| crystal | system | theory | remark | C_Q(¹⁷O) [MHz] | quadrupole asymmetry parameter η |
|---|---|---|---|---|---|
| amorphous In-Ga oxide (In:Ga = 2:1) | O atom (bonded to 2 In and 1 Ga; 2.77 Å from the defect) at interstitial H (charge -1; as H on metal; nearest metals In at 1.8 Å, In at 2.0 Å, In at 3.0 Å, In at 3.4 Å and Ga at 3.5 Å) | DFT (r2SCAN) | such values missed their lab check; a learned potential made the glass; usually not the lowest form at this charge; includes a lasting rearrangement of the glass | 4.58 | 0.42 |